Calculated properties

r²SCAN+U+rVV10 run on Sr7Mn4O15 (P21/c) finished: mean atomic volume = 12.9 Å³ per atom
r2SCAN run on tetragonal LiPrTiO4 (P4/nmm) finished: mean atomic volume = 12.1 Å³ per atom
r2SCAN run on orthorhombic VMoAs2 (Pmc21) finished: mean atomic volume = 16.0 Å³ per atom
r²SCAN+rVV10 run on tetragonal RaY2O2 (I4/mmm) finished: mean atomic volume = 29.3 Å³ per atom